Task: estimate the r2SCAN result for BaRh₂Sn in R3̄m.
Answer: states at Fermi level with spin-orbit coupling 0.71 per eV per atom

Task: estimate the r2SCAN+rVV10 result for As₄Ba₃Ge in Pnma.
Answer: electron density of states mass 3.1 m_e, effective density of conduction states at 300 K 1.4e+20 per cm³, distance to the next conduction band 0.00 eV, hole mass 0.74 m_e, hole density of states mass 1.1 m_e and effective density of valence states at 300 K 2.9e+19 per cm³